formula & symmetry & case & functional & result \\
\hline
HfTe2O6 & C2/m & - & r²SCAN & formation energy -1.89 eV/atom \\
BaMg2Bi2 intermetallic & Pnma & - & r²SCAN & modulus of elasticity in shear 18 GPa; elastic modulus 46 GPa \\
MgAlAsSe & Pmm2 & temperature: 300 & Boltzmann equation in the hybrid HSE06 & directionally averaged HSE06 κL at 300 K 17.2 W/m·K; phonon thermal conductivity κph in the direction where it is lowest, from the Boltzmann equation with HSE06 at 300 K 12.42 W/m·K; highest-to-lowest directional ratio of lattice thermal conductivity κl at 300 K obtained by solving the BTE with HSE06 1.87; phonon ⟨Γ/ω⟩ at 300 K (HSE06, BTE) 0.52 %; relative coherence contribution to the lattice thermal conductivity at 300 K (BTE, HSE06) 1.24 % \\
barium strontium germanide BaSrGe & Pnma & - & r²SCAN & volume 36.5 Å3/atom \\